Computed values

PET-OMat-S (machine-learned potential) predicts that beta-Ag2Te (P21/c) (-0.8% biaxial strain in the (010) plane) has an energy relative to the unstrained cell of 0.825 meV/atom and a mean in-plane stress, positive in tension of -0.729 GPa.
PBEsol gives trigonal ordered Ge₀.₆₂₅Si₀.₃₇₅ (P3m1) (-3.6% [0001] uniaxial strain, lateral dimensions fixed) an energy relative to the unstrained cell of 16.09 meV/atom and a uniaxial stress, positive in tension of -6.530 GPa.
PET-OMat-S (machine-learned potential) predicts that rhombohedral tantalum tungsten carbide Ta₅W₂C₇ (R-3m) (+2.25% isotropic strain within the (0001) plane) has an energy relative to the unstrained cell of 17.28 meV/atom and a mean in-plane stress, positive in tension of 10.98 GPa.
r²SCAN+D3(BJ) predicts that BaSrTi2O6 (P4/mmm) (+1% uniaxial strain along [001]) has an energy relative to the unstrained cell of 1.059 meV/atom and a uniaxial stress, positive in tension of 2.729 GPa.
GFN1-xTB (tight binding) gives monoclinic SnGeSi₁₀ (Cm) (+2.25% shear, axes [001] and [010]) an energy relative to the unstrained cell of 1.498 meV/atom and a shear stress of 0.936 GPa.
PBEsol gives a sheet of NiPtO4 (+4% biaxial strain in its plane) an energy relative to the unstrained cell of 40.28 meV/atom and a mean in-plane stress, positive in tension of 6.149 N/m.
rigid-ion Morse (force field) predicts that t-zirconium dioxide (uniaxial strain ∥ [110]: +3.6%) (remark: doubtful) has an energy relative to the unstrained cell of 27.01 meV/atom and a uniaxial stress, positive in tension of 21.54 GPa.
r2SCAN gives monoclinic Ti₃WSi₂Ge₂ (Pm) (-1.2% isotropic strain within the (001) plane) an energy relative to the unstrained cell of 3.340 meV/atom and a mean in-plane stress, positive in tension of -2.785 GPa.
PBE gives Cd2SeS (Pmn21) (+0.5% biaxial strain in the (001) plane) an energy relative to the unstrained cell of 0.119 meV/atom and a mean in-plane stress, positive in tension of 0.219 GPa.
PBEsol predicts that orthorhombic InB₂AlP₄ (Amm2) (uniaxial strain ∥ [001]: +2%) has an energy relative to the unstrained cell of 3.624 meV/atom and a uniaxial stress, positive in tension of 3.571 GPa.
r²SCAN+D3(BJ)-ATM+SOC predicts that trigonal gallium aluminum antimonide GaAl₂Sb₃ (P3m1) (+2.4% isotropic strain within the (10-10) plane) has an energy relative to the unstrained cell of 11.65 meV/atom and a mean in-plane stress, positive in tension of 2.613 GPa.
PET-OMAD-S (machine-learned potential) gives rhombohedral SnZn₂GeO₆ (R3) (-1% isotropic strain within the (0001) plane) an energy relative to the unstrained cell of 2.565 meV/atom and a mean in-plane stress, positive in tension of -3.862 GPa.
EAM (force field) predicts that hexagonal trititanium aluminide (P6₃/mmc) (+1% [0001] uniaxial strain, lateral dimensions fixed) has an energy relative to the unstrained cell of 1.165 meV/atom and a uniaxial stress, positive in tension of 2.133 GPa.
PET-OMat-S (machine-learned potential) gives rock-salt indium monotelluride (uniaxial strain ∥ [001]: -3%) an energy relative to the unstrained cell of 5.129 meV/atom and a uniaxial stress, positive in tension of -1.891 GPa.
HSEsol predicts that an ultrathin sheet of boron nitride (uniaxial strain εxx = -1.2%, x ∥ shortest lattice vector) (remark: doubtful: it includes the strain energy of another functional's geometry) has an energy relative to the unstrained cell of -1.590 meV/atom.
PBE+D3(BJ) gives orthorhombic Mo₃TaS₆Se₂ (Imm2) (uniaxial strain ∥ [100]: -2%) an energy relative to the unstrained cell of 4.764 meV/atom and a uniaxial stress, positive in tension of -4.293 GPa.
PBE predicts that a sheet of HfSTe (+2.4% biaxial strain in its plane) has an energy relative to the unstrained cell of 9.891 meV/atom and a mean in-plane stress, positive in tension of 1.662 N/m.
PET-OMat-S (machine-learned potential) predicts that anatase-type SnO2 (I41/amd) (+2.4% biaxial strain in the (001) plane, other dimensions held) has an energy relative to the unstrained cell of 15.00 meV/atom and a mean in-plane stress, positive in tension of 6.525 GPa.
PET-OMat-S (machine-learned potential) predicts that Ti3IrSi4 (Pm) (-3% uniaxial strain along [001], other dimensions held) has an energy relative to the unstrained cell of 8.309 meV/atom and a uniaxial stress, positive in tension of -6.379 GPa.
MACE-MPA-0 (machine-learned potential) predicts that an ultrathin sheet of NbHfSeSTe₂ (+4.8% in-plane uniaxial strain perpendicular to the shortest lattice vector, other dimensions fixed) has an energy relative to the unstrained cell of 12.90 meV/atom and a uniaxial stress, positive in tension of 2.126 N/m.
MACE-MPA-0 (machine-learned potential) predicts that monoclinic ordered NiGe₀.₅Si₀.₅ (P2₁/m) (-2.4% isotropic strain within the (001) plane) has an energy relative to the unstrained cell of 10.37 meV/atom and a mean in-plane stress, positive in tension of -5.463 GPa.
rigid-ion Morse (force field) gives MgZnO2 (R-3m) (+3.6% shear strain between [11-20] and [1-100]) an energy relative to the unstrained cell of 4.049 meV/atom and a shear stress of 3.881 GPa.
GFN1-xTB (tight binding) gives GeSi2N4 (Pm) (+1% uniaxial strain along [010]) an energy relative to the unstrained cell of 1.050 meV/atom and a uniaxial stress, positive in tension of 2.957 GPa.
PET-OMAD-S (machine-learned potential) gives monoclinic zirconium titanium tungsten silicide ZrTiWSi₆ (P2) (+1.5% isotropic strain within the (001) plane) an energy relative to the unstrained cell of 6.936 meV/atom and a mean in-plane stress, positive in tension of 5.059 GPa.